Computed values

Ag3Pt (No. 221), under uniaxial strain of +1% in the [111] direction by PET-OMAD-S (machine-learned potential) → energy relative to the unstrained cell 0.788 meV/atom, uniaxial stress, positive in tension 1.564 GPa
zinc tantalate (No. 136), uniaxial [001] strain of +3%, laterally clamped by MACE-MPA-0 (machine-learned potential) → energy relative to the unstrained cell 11.64 meV/atom, uniaxial stress, positive in tension 10.07 GPa
Sc4AsSe3 (Cmmm), +3% biaxial strain in the (001) plane, other dimensions held by PET-OMat-S (machine-learned potential) → energy relative to the unstrained cell 18.76 meV/atom, mean in-plane stress, positive in tension 4.529 GPa
Ga2TeSe (P-6m2), -1.2% uniaxial strain along [11-20] by r²SCAN+D3(BJ) → energy relative to the unstrained cell 1.049 meV/atom, uniaxial stress, positive in tension -1.035 GPa